Computed values

compound  symmetry  theory  result
WTi5C3N3  #99  hybrid DFT (HSE06)  formation energy per atom -1.23 eV/atom
Ti3TaC  #221  DFT-PBEsol  near-Fermi-level density of states (DOS, window half-width ≈ 0.2 eV) 0.968 states/eV per atom; polycrystalline shear modulus in the Voigt-Reuss-Hill approximation 82.16 GPa; VRH-averaged elastic modulus E 213.8 GPa; C11 287.2 GPa; C12 125.2 GPa; C44 82.94 GPa